Calculated properties

formula  case  functional  remark  result
gas-phase dissociation GeCl3(NMe2) → GeCl2(NMe2) + Cl  -  CCSD(T)//ωB97X-D3(BJ)  not checked against measurements  bond dissociation energy at 0 K 3.84 eV
h-BN-like GaN with 8.33% Cr substitution on the cation sublattice, layers constrained to be planar  relaxed lattice parameters and positions (zero stress), one Ga<sub>44</sub>Cr<sub>4</sub>N<sub>48</sub> SQS, no configurational averaging  r²SCAN  not checked against measurements  energy relative to the wurtzite phase 411.8 meV per formula unit